* AlInPAs (space group No. 160), biaxial ε$_{∥}$ = -2%, (0001) plane: PBEsol computed band gap 0.64 eV
* VHf$_{2}$ (space group No. 164): LDA computed band gap 0.00 eV